{"compound": "SrPtO3", "space_group": "Pbca", "method": "DFT-r2SCAN", "mean surface energy of the equilibrium shape [J/m²]": 0.78, "share of the equilibrium shape on its main form of face [%]": 48, "flatness of the equilibrium shape": 1.1, "elongation of the equilibrium shape": 3.23, "sphericity of the equilibrium shape": 0.78, "formation energy of a 5 nm particle [eV per atom]": -1.604}
{"compound": "K6MnSb5S12", "space_group": "C2", "method": "r2SCAN+rVV10", "energy of formation [eV/atom]": -0.90}